DFT results

compound, symmetry, system, functional, result
SrSc₃Te₆, "C2/m, #12", spin-orbit: if heavy, "the Boltzmann equation for a metal (on r2SCAN's electron-phonon coupling, with PBEsol's spin-orbit correction)", "phonon-limited resistivity at 300 K in r2SCAN, with any correction for spin-orbit coupling 55.11 μΩ cm; phonon-limited resistivity at 300 K along the best direction in r2SCAN, with any correction for spin-orbit coupling 37.12 μΩ cm; ratio of the highest to the lowest resistivity by direction in r2SCAN, with any correction for spin-orbit coupling 21.00; mean free path of electrons at 300 K in r2SCAN, with any correction for spin-orbit coupling 11.8 nm; Drude lifetime of the electrons at 300 K in r2SCAN, with any correction for spin-orbit coupling 21.4 fs; resistivity at 300 K of a square wire 8 nm wide in r2SCAN, with any correction for spin-orbit coupling 68.1 μΩ cm"
CsAu₂In₃, "P-3m1, #164", spin-orbit: if heavy, "the Boltzmann equation for a metal (on r2SCAN's electron-phonon coupling, with PBEsol's spin-orbit correction)", "phonon-limited resistivity at 300 K in r2SCAN, with any correction for spin-orbit coupling 36.49 μΩ cm; phonon-limited resistivity at 300 K along the best direction 24.38 μΩ cm; ratio of the highest to the lowest resistivity by direction 232.18; mean free path of electrons at 300 K in r2SCAN, with any correction for spin-orbit coupling 9.6 nm; Drude lifetime of the electrons at 300 K in r2SCAN, with any correction for spin-orbit coupling 11.1 fs; resistivity at 300 K of a square wire 8 nm wide in r2SCAN, with any correction for spin-orbit coupling 41.5 μΩ cm"
Na₄Pd₂O, "P4/nmm, #129", spin-orbit: if heavy, "phonons alone in r2SCAN, at 300 K", "phonon-limited resistivity at 300 K in r2SCAN, with any correction for spin-orbit coupling 9.24 μΩ cm; mean free path of electrons at 300 K in r2SCAN, with any correction for spin-orbit coupling 27.3 nm"
potarite (PdHg), -, spin-orbit: if heavy, "the Boltzmann equation for a metal (on r2SCAN's electron-phonon coupling, with PBEsol's spin-orbit correction)", "phonon-limited resistivity at 300 K in r2SCAN, with any correction for spin-orbit coupling 4.45 μΩ cm; phonon-limited resistivity at 300 K along the best direction 3.06 μΩ cm; ratio of the highest to the lowest resistivity by direction 1.89; mean free path of electrons at 300 K in r2SCAN, with any correction for spin-orbit coupling 30.1 nm; Drude lifetime of the electrons at 300 K in r2SCAN, with any correction for spin-orbit coupling 25.6 fs; resistivity at 300 K of a square wire 8 nm wide in r2SCAN, with any correction for spin-orbit coupling 16.3 μΩ cm"
Sc3Sb2Te, P63/mmc, spin-orbit: if heavy, "the Boltzmann equation for a metal (on r2SCAN's electron-phonon coupling, with PBEsol's spin-orbit correction)", "phonon-limited resistivity at 300 K in r2SCAN, with any correction for spin-orbit coupling 27.81 μΩ cm; phonon-limited resistivity at 300 K along the best direction 19.98 μΩ cm; ratio of the highest to the lowest resistivity by direction 6.44; mean free path of electrons at 300 K in r2SCAN, with any correction for spin-orbit coupling 11.0 nm; Drude lifetime of the electrons at 300 K in r2SCAN, with any correction for spin-orbit coupling 23.1 fs; resistivity at 300 K of a square wire 8 nm wide in r2SCAN, with any correction for spin-orbit coupling 39.0 μΩ cm"
Pt₃TeSe₂, "P-3m1, #164", spin-orbit: if heavy, "the Boltzmann equation for a metal (on r2SCAN's electron-phonon coupling, with PBEsol's spin-orbit correction)", "phonon-limited resistivity at 300 K in r2SCAN, with any correction for spin-orbit coupling 22.50 μΩ cm; phonon-limited resistivity at 300 K along the best direction 17.25 μΩ cm; ratio of the highest to the lowest resistivity by direction 3.34; mean free path of electrons at 300 K in r2SCAN, with any correction for spin-orbit coupling 6.2 nm; Drude lifetime of the electrons at 300 K in r2SCAN, with any correction for spin-orbit coupling 9.5 fs; resistivity at 300 K of a square wire 8 nm wide in r2SCAN, with any correction for spin-orbit coupling 28.0 μΩ cm"
Pd₅Cu₂In₂, "P4/mmm, #123", spin-orbit: if heavy, "phonons alone in r2SCAN, at 300 K", "phonon-limited resistivity at 300 K in r2SCAN, with any correction for spin-orbit coupling 6.64 μΩ cm; mean free path of electrons at 300 K in r2SCAN, with any correction for spin-orbit coupling 23.8 nm"
rutile OsO₂, -, spin-orbit: if heavy, "the Boltzmann equation for a metal (on r2SCAN's electron-phonon coupling, with PBEsol's spin-orbit correction)", "phonon-limited resistivity at 300 K in r2SCAN, with any correction for spin-orbit coupling 26.76 μΩ cm; phonon-limited resistivity at 300 K along the best direction in r2SCAN, with any correction for spin-orbit coupling 26.72 μΩ cm; ratio of the highest to the lowest resistivity by direction in r2SCAN, with any correction for spin-orbit coupling 1.00; mean free path of electrons at 300 K in r2SCAN, with any correction for spin-orbit coupling 10.0 nm; Drude lifetime of the electrons at 300 K 24.5 fs; resistivity at 300 K of a square wire 8 nm wide in r2SCAN, with any correction for spin-orbit coupling 48.5 μΩ cm"
SrGa2, P6/mmm, spin-orbit: if heavy, "phonons alone in r2SCAN, at 300 K", "phonon-limited resistivity at 300 K in r2SCAN, with any correction for spin-orbit coupling 27.58 μΩ cm; mean free path of electrons at 300 K in r2SCAN, with any correction for spin-orbit coupling 8.2 nm"
Ba₂Nb₅O₉, "P4/mmm, #123", spin-orbit: if heavy, "phonons alone in r2SCAN, at 300 K", "phonon-limited resistivity at 300 K in r2SCAN, with any correction for spin-orbit coupling 23.68 μΩ cm; mean free path of electrons at 300 K in r2SCAN, with any correction for spin-orbit coupling 14.2 nm"
Hf3InN, Cmcm, spin-orbit: if heavy, "the Boltzmann equation for a metal (on r2SCAN's electron-phonon coupling, with PBEsol's spin-orbit correction)", "phonon-limited resistivity at 300 K in r2SCAN, with any correction for spin-orbit coupling 31.97 μΩ cm; phonon-limited resistivity at 300 K along the best direction 16.53 μΩ cm; ratio of the highest to the lowest resistivity by direction 5.09; mean free path of electrons at 300 K in r2SCAN, with any correction for spin-orbit coupling 5.6 nm; Drude lifetime of the electrons at 300 K in r2SCAN, with any correction for spin-orbit coupling 11.3 fs; resistivity at 300 K of a square wire 8 nm wide in r2SCAN, with any correction for spin-orbit coupling 23.5 μΩ cm"
CoGe, "P-62m, #189", spin-orbit: if heavy, "phonons alone in r2SCAN, at 300 K", "phonon-limited resistivity at 300 K in r2SCAN, with any correction for spin-orbit coupling 6.45 μΩ cm; mean free path of electrons at 300 K in r2SCAN, with any correction for spin-orbit coupling 18.3 nm"
ZrSiSe, "P4/nmm, #129", spin-orbit: if heavy, "phonons alone in r2SCAN, at 300 K", "phonon-limited resistivity at 300 K in r2SCAN, with any correction for spin-orbit coupling 20.27 μΩ cm; mean free path of electrons at 300 K in r2SCAN, with any correction for spin-orbit coupling 37.2 nm"
Sc₃SiSe₂, "Immm, #71", spin-orbit: if heavy, "phonons alone in r2SCAN, at 300 K", "phonon-limited resistivity at 300 K in r2SCAN, with any correction for spin-orbit coupling 19.16 μΩ cm; mean free path of electrons at 300 K in r2SCAN, with any correction for spin-orbit coupling 10.5 nm"
ZnGa₃As₄, "I-42m, #121", spin-orbit: if heavy, "phonons alone in r2SCAN, at 300 K", "phonon-limited resistivity at 300 K in r2SCAN, with any correction for spin-orbit coupling 26.69 μΩ cm; mean free path of electrons at 300 K in r2SCAN, with any correction for spin-orbit coupling 9.6 nm"
Ti3VAl2N2, P3m1, spin-orbit: if heavy, "phonons alone in r2SCAN, at 300 K", "phonon-limited resistivity at 300 K in r2SCAN, with any correction for spin-orbit coupling 31.77 μΩ cm; mean free path of electrons at 300 K in r2SCAN, with any correction for spin-orbit coupling 5.5 nm"
Pd₂CuSn, "P4/mmm, #123", spin-orbit: if heavy, "the Boltzmann equation for a metal (on r2SCAN's electron-phonon coupling, with PBEsol's spin-orbit correction)", "phonon-limited resistivity at 300 K in r2SCAN, with any correction for spin-orbit coupling 11.34 μΩ cm; phonon-limited resistivity at 300 K along the best direction in r2SCAN, with any correction for spin-orbit coupling 8.24 μΩ cm; ratio of the highest to the lowest resistivity by direction in r2SCAN, with any correction for spin-orbit coupling 1.69; mean free path of electrons at 300 K in r2SCAN, with any correction for spin-orbit coupling 10.3 nm; Drude lifetime of the electrons at 300 K 10.5 fs; resistivity at 300 K of a square wire 8 nm wide in r2SCAN, with any correction for spin-orbit coupling 17.4 μΩ cm"
Sc₃NbN₄, "Pm-3m, #221", spin-orbit: if heavy, "phonons alone in r2SCAN, at 300 K", "phonon-limited resistivity at 300 K in r2SCAN, with any correction for spin-orbit coupling 21.49 μΩ cm; mean free path of electrons at 300 K in r2SCAN, with any correction for spin-orbit coupling 5.8 nm"
Nb₃Tc₄ZnSi, "I4mm, #107", spin-orbit: if heavy, "phonons alone in r2SCAN, at 300 K", "phonon-limited resistivity at 300 K in r2SCAN, with any correction for spin-orbit coupling 19.51 μΩ cm; mean free path of electrons at 300 K in r2SCAN, with any correction for spin-orbit coupling 11.8 nm"
Mg₃Al₃B₁₀O, "R3m, #160", spin-orbit: if heavy, "phonons alone in r2SCAN, at 300 K", "phonon-limited resistivity at 300 K in r2SCAN, with any correction for spin-orbit coupling 4.18 μΩ cm; mean free path of electrons at 300 K in r2SCAN, with any correction for spin-orbit coupling 65.1 nm"
fluorite-type PtSn₂, -, spin-orbit: if heavy, "the Boltzmann equation for a metal (on r2SCAN's electron-phonon coupling, with PBEsol's spin-orbit correction)", "phonon-limited resistivity at 300 K in r2SCAN, with any correction for spin-orbit coupling 14.53 μΩ cm; phonon-limited resistivity at 300 K along the best direction in r2SCAN, with any correction for spin-orbit coupling 14.53 μΩ cm; ratio of the highest to the lowest resistivity by direction in r2SCAN, with any correction for spin-orbit coupling 1.00; mean free path of electrons at 300 K in r2SCAN, with any correction for spin-orbit coupling 11.7 nm; Drude lifetime of the electrons at 300 K 11.5 fs; resistivity at 300 K of a square wire 8 nm wide in r2SCAN, with any correction for spin-orbit coupling 26.8 μΩ cm"
Pd₅Zn₅Sb, "P3m1, #156", spin-orbit: if heavy, "the Boltzmann equation for a metal (on r2SCAN's electron-phonon coupling, with PBEsol's spin-orbit correction)", "phonon-limited resistivity at 300 K in r2SCAN, with any correction for spin-orbit coupling 15.73 μΩ cm; phonon-limited resistivity at 300 K along the best direction in r2SCAN, with any correction for spin-orbit coupling 13.86 μΩ cm; ratio of the highest to the lowest resistivity by direction in r2SCAN, with any correction for spin-orbit coupling 1.56; mean free path of electrons at 300 K in r2SCAN, with any correction for spin-orbit coupling 11.0 nm; Drude lifetime of the electrons at 300 K 12.0 fs; resistivity at 300 K of a square wire 8 nm wide in r2SCAN, with any correction for spin-orbit coupling 26.9 μΩ cm"
BaCuZn₁₂, "Fm-3c, #226", spin-orbit: if heavy, "phonons alone in r2SCAN, at 300 K", "phonon-limited resistivity at 300 K in r2SCAN, with any correction for spin-orbit coupling 24.29 μΩ cm; mean free path of electrons at 300 K in r2SCAN, with any correction for spin-orbit coupling 11.5 nm"
MgIr₈Al₇, "Pm-3m, #221", spin-orbit: if heavy, "the Boltzmann equation for a metal (on r2SCAN's electron-phonon coupling, with PBEsol's spin-orbit correction)", "phonon-limited resistivity at 300 K in r2SCAN, with any correction for spin-orbit coupling 1.97 μΩ cm; phonon-limited resistivity at 300 K along the best direction in r2SCAN, with any correction for spin-orbit coupling 1.97 μΩ cm; ratio of the highest to the lowest resistivity by direction in r2SCAN, with any correction for spin-orbit coupling 1.00; mean free path of electrons at 300 K in r2SCAN, with any correction for spin-orbit coupling 153.1 nm; Drude lifetime of the electrons at 300 K 126.2 fs; resistivity at 300 K of a square wire 8 nm wide in r2SCAN, with any correction for spin-orbit coupling 34.6 μΩ cm"
RhIr₂Sn₃, "Pmc2₁, #26", spin-orbit: if heavy, "the Boltzmann equation for a metal (on r2SCAN's electron-phonon coupling, with PBEsol's spin-orbit correction)", "phonon-limited resistivity at 300 K in r2SCAN, with any correction for spin-orbit coupling 6.80 μΩ cm; phonon-limited resistivity at 300 K along the best direction 2.43 μΩ cm; ratio of the highest to the lowest resistivity by direction 28.22; mean free path of electrons at 300 K in r2SCAN, with any correction for spin-orbit coupling 23.6 nm; Drude lifetime of the electrons at 300 K in r2SCAN, with any correction for spin-orbit coupling 26.0 fs; resistivity at 300 K of a square wire 8 nm wide in r2SCAN, with any correction for spin-orbit coupling 4.2 μΩ cm"
Mg₃Ta₃Pd₄, "P4/mmm, #123", spin-orbit: if heavy, "the Boltzmann equation for a metal (on r2SCAN's electron-phonon coupling, with PBEsol's spin-orbit correction)", "phonon-limited resistivity at 300 K in r2SCAN, with any correction for spin-orbit coupling 20.79 μΩ cm; phonon-limited resistivity at 300 K along the best direction in r2SCAN, with any correction for spin-orbit coupling 16.45 μΩ cm; ratio of the highest to the lowest resistivity by direction in r2SCAN, with any correction for spin-orbit coupling 2.68; mean free path of electrons at 300 K in r2SCAN, with any correction for spin-orbit coupling 8.0 nm; Drude lifetime of the electrons at 300 K in r2SCAN, with any correction for spin-orbit coupling 11.8 fs; resistivity at 300 K of a square wire 8 nm wide in r2SCAN, with any correction for spin-orbit coupling 27.3 μΩ cm"
Cs₂Au₅In₈, "P3m1, #156", spin-orbit: if heavy, "the Boltzmann equation for a metal (on r2SCAN's electron-phonon coupling, with PBEsol's spin-orbit correction)", "phonon-limited resistivity at 300 K in r2SCAN, with any correction for spin-orbit coupling 36.19 μΩ cm; phonon-limited resistivity at 300 K along the best direction 24.19 μΩ cm; ratio of the highest to the lowest resistivity by direction 201.71; mean free path of electrons at 300 K in r2SCAN, with any correction for spin-orbit coupling 8.7 nm; Drude lifetime of the electrons at 300 K in r2SCAN, with any correction for spin-orbit coupling 10.7 fs; resistivity at 300 K of a square wire 8 nm wide in r2SCAN, with any correction for spin-orbit coupling 38.8 μΩ cm"
HfZrAsTe, "R3m, #160", spin-orbit: if heavy, "the Boltzmann equation for a metal (on r2SCAN's electron-phonon coupling, with PBEsol's spin-orbit correction)", "phonon-limited resistivity at 300 K in r2SCAN, with any correction for spin-orbit coupling 49.14 μΩ cm; phonon-limited resistivity at 300 K along the best direction in r2SCAN, with any correction for spin-orbit coupling 41.00 μΩ cm; ratio of the highest to the lowest resistivity by direction in r2SCAN, with any correction for spin-orbit coupling 1.33; mean free path of electrons at 300 K in r2SCAN, with any correction for spin-orbit coupling 3.1 nm; Drude lifetime of the electrons at 300 K 5.3 fs; resistivity at 300 K of a square wire 8 nm wide in r2SCAN, with any correction for spin-orbit coupling 53.7 μΩ cm"
C54 TiGe₂, -, spin-orbit: if heavy, "phonons alone in r2SCAN, at 300 K", "phonon-limited resistivity at 300 K in r2SCAN, with any correction for spin-orbit coupling 13.90 μΩ cm; mean free path of electrons at 300 K in r2SCAN, with any correction for spin-orbit coupling 11.2 nm"
HfSiSe, "P4/nmm, #129", spin-orbit: if heavy, "the Boltzmann equation for a metal (on r2SCAN's electron-phonon coupling, with PBEsol's spin-orbit correction)", "phonon-limited resistivity at 300 K in r2SCAN, with any correction for spin-orbit coupling 17.85 μΩ cm; phonon-limited resistivity at 300 K along the best direction in r2SCAN, with any correction for spin-orbit coupling 12.57 μΩ cm; ratio of the highest to the lowest resistivity by direction in r2SCAN, with any correction for spin-orbit coupling 8.93; mean free path of electrons at 300 K in r2SCAN, with any correction for spin-orbit coupling 21.4 nm; Drude lifetime of the electrons at 300 K in r2SCAN, with any correction for spin-orbit coupling 30.5 fs; resistivity at 300 K of a square wire 8 nm wide in r2SCAN, with any correction for spin-orbit coupling 46.8 μΩ cm"
CaScC, R3m, spin-orbit: if heavy, "phonons alone in r2SCAN, at 300 K", "phonon-limited resistivity at 300 K in r2SCAN, with any correction for spin-orbit coupling 26.30 μΩ cm; mean free path of electrons at 300 K in r2SCAN, with any correction for spin-orbit coupling 11.8 nm"
Ti₂SiTe₂, "R-3m, #166", spin-orbit: if heavy, "the Boltzmann equation for a metal (on r2SCAN's electron-phonon coupling, with PBEsol's spin-orbit correction)", "phonon-limited resistivity at 300 K in r2SCAN, with any correction for spin-orbit coupling 37.01 μΩ cm; phonon-limited resistivity at 300 K along the best direction 27.98 μΩ cm; ratio of the highest to the lowest resistivity by direction 3.74; mean free path of electrons at 300 K in r2SCAN, with any correction for spin-orbit coupling 7.5 nm; Drude lifetime of the electrons at 300 K in r2SCAN, with any correction for spin-orbit coupling 12.5 fs; resistivity at 300 K of a square wire 8 nm wide in r2SCAN, with any correction for spin-orbit coupling 44.1 μΩ cm"